DFT-r2SCAN predicts that Co6Cu3Ni in P3m1 has an electronic DOS in a window of about ±0.4 eV centered on the Fermi energy of 0.724 states/eV per atom, a spin polarization around the Fermi energy of -61.52 % and a maximum spin magnetic moment on a single atom of 1.899 μB.
DFT-r2SCAN gives N4Ta3V in P-6m2 a length of lattice vector a of 2.899 Å and a unit-cell edge length c of 11.28 Å.
DFT-r2SCAN predicts that InTaO4 (indium tantalate) in C2/m has a median energy of optical excitations of 8.355 eV.
DFT-PBEsol gives a neutral missing aluminum atom (12-fold site) in Al8Fe4U in C2/m (26-atom cell, from the pure elements) (remark: doubtful) a ΔEf of 2.78 eV.
DFT (LDA) predicts that Bi5Se8(001) in F-43m (11.9 Å film) has an electronic DOS in a window of about ±0.2 eV centered on the Fermi energy of 0.437 states/eV per atom.
DFT-HSE06 predicts that CuMgRhSn(110) in F-43m (11.1 Å film) (remark: doubtful: it includes the strain energy of another functional's geometry) has a specific surface energy of 1.01 J m⁻².
r2SCAN+D3(BJ) gives Al4Cu in R-3m a V/N of 14.6 Å^3/atom.
DFT-r2SCAN predicts that CoGa4Ru2Sc(11-20) in R-3m (6.4 Å film) has a mean nearest-neighbor separation of 2.526 Å, a distance between the top and bottom atomic planes of the slab of 4.675 Å and a shortest interatomic distance of 2.429 Å.
SevenNet-l3i5 (machine-learned potential) gives HgInPd2Sc4 in C2/m a V/N of 20.2 Å^3/atom.
revTPSS gives sulfur incorporated on the selenium sublattice in Ge3SeTe2 in P3m1 (1 in 4) (remark: doubtful: it includes the strain energy of another functional's geometry) a substitution energy E_sub of 0.12 eV.
PBEsol+SOC predicts that As4CaCo4La(101) in P4/mmm (3.7 Å film) has a WF of 4.58 eV.
DFT (LDA) gives fluorine incorporated on the oxygen sublattice (next to 2 Ti) in Pb2ZrTiO6 (PZT 50/50) in Pmm2 (8.33% F) a calculated largest eigenvalue gap in the neighborhood of the Fermi level of 2.358 eV and a calculated E_gap (HOMO-LUMO) of 0.000 eV.